| Formula | Symmetry | System | Method | Result |
|---|---|---|---|---|
| SnSi2 | C2/m | - | r2SCAN | transverse speed of sound in a polycrystal 3.543 km/s; elastic Debye temperature 402.4 K |
| NiCo3AgNb | R3m | -0.75% biaxial strain in the (0001) plane | r2SCAN | lattice constant a 4.665 Å; lattice constant c 12.06 Å; density 9.562 g/cm³; mean distance to the nearest neighbour 2.472 Å; shortest distance from Ni to its first shell of neighbours 2.411 Å; longest distance from Ni to its first shell of neighbours 2.427 Å |